crystal & symmetry & system & method & remark & result \\
\hline
monoclinic As1 Ga1 In1 P1 & Cm & - & r²SCAN & - & calculated smallest valence-to-conduction band gap at the same k-point 0.713 eV \\
orthorhombic Co1 Pt1 Si2 & Pmc21 & (010)-oriented surface, d_slab = 5.9 Å & DFT-LDA & doubtful: it includes the strain energy of another functional's geometry & surface energy σ 2.65 J/m^2 \\
trigonal ordered Al0.5Ga0.5N & P3m1 & (11-20)-oriented surface, d_slab = 4.8 Å & PET-MAD-S 1.6 (machine-learned potential) & - & surface energy σ 2.24 J/m^2 \\
hexagonal ordered W0.5Mo0.5C & P-6m2 & - & r²SCAN & - & E_f -0.21 eV/atom \\
orthorhombic O3 Pb2 & Cmcm & (010)-oriented surface, d_slab = 16.6 Å & vdW-DF2 & doubtful: it includes the strain energy of another functional's geometry & surface energy σ 0.66 J/m^2 \\
hexagonal Nb1 Se4 W1 & P-6m2 & - & vdW-DF-cx & - & density of states within about 0.4 eV of the Fermi energy 0.412 states/eV per atom \\
NdLaBr4 & C2/m & sheet, 1 layer & PBE+D3(BJ) & - & cleaving energy 0.32 J/m^2 \\
monoclinic Ge2 N4 Sn1 & Pm & - & GGA-PBEsol & doubtful & orientationally averaged effective hole mass (harmonic average) 3.179 m_0 \\